Calculated properties

At the GGA-PBEsol level, Ag2InBO4 in I-4, #82 shows a formation energy of -1.18 eV per atom. At the DFT-LDA level, ordered Mg0.8Zn0.2O in R-3m, #166 shows a formation energy of -2.59 eV per atom. According to r²SCAN, MgLu2C2 in P-3m1, #164 has a formation energy of -0.18 eV per atom. At the SevenNet-l3i5 (machine-learned potential) level, HfTe in Pnma shows a formation energy of -0.66 eV per atom.